First-principles data

Compound	Symmetry	Theory	Bulk modulus [GPa]
InPd₆Gd₂	P3̄m1, No. 164	DFT-PBEsol	120
Bi₂AuCa	I4/mmm, No. 139	DFT (r2SCAN)	50
NiCuSrF₆	C2, No. 5	DFT-PBEsol	69
ZrBi₃Ag₂NaS₈	C2/m, No. 12	MACE-MPA-0 (machine-learned potential)	44
CsBaTeF	P4/nmm	DFT (r2SCAN)	26
Al₂SiSe	I4̄2d, No. 122	WC	62
Ga₂Sr₂BaSi₂	Immm, No. 71	DFT-PBEsol	46
BiCa₂SbO₆	R3̄, No. 148	HISS	143
Mg2GaSbN4	Pmc21	DFT-PBEsol	133
ScLuGe₂	Pm, No. 6	hybrid DFT (HSE06)	93
NbCs₂Cl₄Br₂	I4/mmm, No. 139	vdW-DF-cx	19
Ag₄Au₁₀ZrHf	Cmmm, No. 65	SevenNet-l3i5 (machine-learned potential)	136